crystal; functional; remark; step attachment energy at the ascending step edge, relative to the terrace (negative if bound to the step) [eV]
a single Cu adatom at a close-packed step, with Zn in every second site of its edge, of Cu(100); r²SCAN+rVV10; the added element's arrangement is assumed; -0.422